DFT results

Formula & Symmetry & Functional & Density of electronic states g(E) within roughly 0.4 eV on either side of the Fermi level [states/eV per atom] & ΔE$_{mix}$ vs. Cm Ta$_{4}$Nb$_{2}$N$_{3}$ and Cm Ta$_{4}$Nb$_{2}$C$_{3}$ [meV atom⁻¹] \\
\hline
Ta$_{4}$Nb$_{2}$CN$_{2}$ & P1, no. 1 & DFT-PBEsol & 0.324 & -27.61 \\